Simulation summary

[r²SCAN on HSE06 geometries] MgO in Fm-3m, Li on Mg's site next to Li on Mg's site, charge 0, spin 1, about D2h symmetry, nucleus: O with 5 Mg at 2.07 to 2.10 Å and 1 Li at 2.12 Å, 3.04 Å from the atom with the most spin, mean of 4 alike (remark: HSE06, which gave the structure, may spread the hole too far; in a test radical the isotropic part was over 25% off the all-electron value): a_iso(¹⁷O) = -5.10 MHz, A_dip(¹⁷O) (A∥ = A_iso + 2A_dip) = -4.98 MHz